Calculated properties

[PET-MAD-S 1.6 (machine-learned potential)] orthorhombic PdNiGeSi in Pmc2_1, No. 26, (001) plane strained biaxially by +2%, remaining dimensions unchanged: total energy per atom referenced to zero strain = 9.888 meV atom⁻¹, avg. in-plane stress (+ = tension) = 5.349 GPa
[BKS (force field)] SiO2 in P6222, +1.5% biaxial strain in the (10-10) plane: total energy per atom referenced to zero strain = 4.491 meV atom⁻¹, avg. in-plane stress (+ = tension) = 3.478 GPa
[PET-OMAD-S (machine-learned potential)] C15 NbCr2 in Fd-3m, +2.4% biaxial strain in the (001) plane, other dimensions held: total energy per atom referenced to zero strain = 17.59 meV atom⁻¹, avg. in-plane stress (+ = tension) = 8.870 GPa
[rigid-ion Morse (force field)] antiferrodistortive strontium titanium trioxide, applied [110]–[001] shear of +3% (remark: doubtful): total energy per atom referenced to zero strain = 4.274 meV atom⁻¹, shear stress component = 3.786 GPa
[DFT-LDA] K2Se3 in Cmc21, -2% biaxial strain in the (010) plane: total energy per atom referenced to zero strain = 3.790 meV atom⁻¹, avg. in-plane stress (+ = tension) = -1.124 GPa
[DFT (PBEsol)] tetragonal ordered Hf0.5Zr0.5O2 in P-4m2, No. 115, (001)-plane biaxial strain: +3%: total energy per atom referenced to zero strain = 33.65 meV atom⁻¹, avg. in-plane stress (+ = tension) = 16.08 GPa
[PET-OMat-S+D3(BJ) (machine-learned potential)] WSSe in P-3m1, +1.5% shear strain between [1-100] and [11-20]: total energy per atom referenced to zero strain = 1.070 meV atom⁻¹, shear stress component = 1.229 GPa
[Stillinger-Weber (force field)] orthorhombic Cd4Se2STe in Pmm2, No. 25, uniaxial strain ε = +3% along [100]: total energy per atom referenced to zero strain = 5.528 meV atom⁻¹, uniaxial normal stress (compression negative) = 2.106 GPa
[MACE-MPA-0+D3(BJ) (machine-learned potential)] rhombohedral ScSbSe2Te in R3m, No. 160, uniaxial strain ε = +2.25% along [1-100]: total energy per atom referenced to zero strain = 2.045 meV atom⁻¹, uniaxial normal stress (compression negative) = 1.124 GPa
[PW91] orthorhombic TaNbV2O10 in Amm2, No. 38, (001)-plane biaxial strain: +2%: total energy per atom referenced to zero strain = 6.697 meV atom⁻¹, avg. in-plane stress (+ = tension) = 3.284 GPa
[PET-OMAD-S (machine-learned potential)] tetragonal Cu2TlInSe4 in I-4, No. 82, uniaxial strain ε = +2.4% along [001]: total energy per atom referenced to zero strain = 1.327 meV atom⁻¹, uniaxial normal stress (compression negative) = 0.753 GPa
[DFT (PBE)] Bi7As3 in Cm, -1% biaxial strain in the (010) plane: total energy per atom referenced to zero strain = 1.565 meV atom⁻¹, avg. in-plane stress (+ = tension) = -0.537 GPa
[PET-OMAD-S+D3(BJ) (machine-learned potential)] hexagonal ordered W0.5Mo0.5S2 in P-6m2, No. 187, +2.4% [11-20] uniaxial strain, lateral dimensions fixed: total energy per atom referenced to zero strain = 7.029 meV atom⁻¹, uniaxial normal stress (compression negative) = 5.673 GPa
[DFT (PBEsol)] zinc-blende aluminium antimonide, uniaxial strain ε = +1.5% along [001]: total energy per atom referenced to zero strain = 1.135 meV atom⁻¹, uniaxial normal stress (compression negative) = 0.829 GPa
[DFT (PBEsol)] ScCu2InO4 in C2/m, -3% biaxial strain in the (010) plane: total energy per atom referenced to zero strain = 23.68 meV atom⁻¹, avg. in-plane stress (+ = tension) = -9.402 GPa
[PET-OMAD-S (machine-learned potential)] C40 TaSi2 in P6422, +3% uniaxial strain along [1-100]: total energy per atom referenced to zero strain = 11.36 meV atom⁻¹, uniaxial normal stress (compression negative) = 8.187 GPa
[MACE-MPA-0 (machine-learned potential)] orthorhombic zinc indate (ZnIn2O4) in Pnma, No. 62, uniaxial strain ε = -2.4% along [100]: total energy per atom referenced to zero strain = 3.862 meV atom⁻¹, uniaxial normal stress (compression negative) = -3.694 GPa
[DFT (PBE)] rhombohedral sodium bismuth disulfide (NaBiS2) in R-3m, No. 166, (0001)-plane biaxial strain: +0.8%: total energy per atom referenced to zero strain = 0.783 meV atom⁻¹, avg. in-plane stress (+ = tension) = 0.724 GPa
[rigid-ion Morse (force field)] monoclinic ordered Ge0.75Si0.25O2 in P2, No. 3, (100)-plane biaxial strain: -2.25%: total energy per atom referenced to zero strain = 17.03 meV atom⁻¹, avg. in-plane stress (+ = tension) = -13.79 GPa
[DFT-LDA] tetragonal CaMgNH in I4_1md, No. 109, (100)-plane biaxial strain: +1.5%: total energy per atom referenced to zero strain = 2.870 meV atom⁻¹, avg. in-plane stress (+ = tension) = 2.292 GPa
[SevenNet-l3i5 (machine-learned potential)] Hf3ZrN4 in R-3m, +3% biaxial strain in the (10-10) plane: total energy per atom referenced to zero strain = 26.45 meV atom⁻¹, avg. in-plane stress (+ = tension) = 11.70 GPa
[GFN1-xTB (tight binding)] monoclinic ordered Ga1.5Al0.5O3 in Cm, No. 8, uniaxial strain ε = -1% along [010]: total energy per atom referenced to zero strain = 0.624 meV atom⁻¹, uniaxial normal stress (compression negative) = -1.798 GPa
[GFN1-xTB (tight binding)] rhombohedral ordered In0.25Al0.75P in R3m, No. 160, (10-10) plane strained biaxially by +1.5%, remaining dimensions unchanged: total energy per atom referenced to zero strain = 5.076 meV atom⁻¹, avg. in-plane stress (+ = tension) = 2.309 GPa
[r2SCAN meta-GGA] monoclinic ordered GeS0.5Se1.5 in C2, No. 5, (001) plane strained biaxially by +2.4%, remaining dimensions unchanged: total energy per atom referenced to zero strain = 4.659 meV atom⁻¹, avg. in-plane stress (+ = tension) = 1.207 GPa